Computed values

Si (elemental silicon), substitutional iridium, charge +1, no free-carrier scattering, 1e20 defects/cm³; PBEsol (partly with r2SCAN force constants) + T-matrix and Boltzmann transport (remark: the same calculation in r2SCAN missed its lab check on dopants that give free carriers; from a small supercell, whose images affect the defect strongly); κL (300 K, defect mass perturbation only) 51.0 W/m-K; κL (300 K, defect IFC perturbation only) 104 W/m-K
4H-carborundum, erbium on the silicon site, 4H polytype, quasi-cubic (k) Si site, charge -1, no free-carrier scattering, 1e20 defects/cm³, averaged over directions; HSE06 (partly with r2SCAN force constants) + T-matrix and Boltzmann transport (remark: the same calculation in r2SCAN missed its lab check on dopants that give free carriers; from a small supercell, whose images affect the defect strongly); κL (300 K, defect mass perturbation only) 153 W/m-K
cubic diamond (carbon), substitutional magnesium, charge -2, no free-carrier scattering, 1e20 defects/cm³; HSE06 (partly with r2SCAN force constants) + T-matrix and Boltzmann transport (remark: the same calculation in r2SCAN missed its lab check on dopants that give free carriers; from a small supercell, whose images affect the defect strongly); κL (300 K, defect mass perturbation only) 1380 W/m-K; κL (300 K, defect IFC perturbation only) 807 W/m-K
sapphire (aluminium oxide), indium on the aluminum site, charge -2, In relaxed off the site, no free-carrier scattering, 1e20 defects/cm³, averaged over directions; PBEsol (partly with r2SCAN force constants) + T-matrix and Boltzmann transport (remark: the same calculation in r2SCAN missed its lab check on dopants that give free carriers; the defect's scattering is probably a little low; may not be converged in the phonon mesh); LTC at 300 K with a 20 nm boundary MFP 9.54 W/m-K; LTC at 300 K with a 100 nm boundary MFP 14.1 W/m-K; LTC at 300 K with a 1000 nm boundary MFP 19.6 W/m-K